Mg₂CuAlTe₄ in I4̄2m, #121 by GGA-PBEsol -> ε(0) 9.5
YGaCl₆ in R3̄, #148 by GGA-PBEsol -> ε(0) 13.0
MgS in P6₃mc, #186, initialized in the P63mc phase by GGA-PBEsol -> ε(0) 6.7; vs experiment: MgS (rock salt, Fm-3m): static permittivity = 11
Y₂O₂Te in I4/mmm, #139, (110) biaxial strain, ε = +1% by r²SCAN -> ε(0) 25.6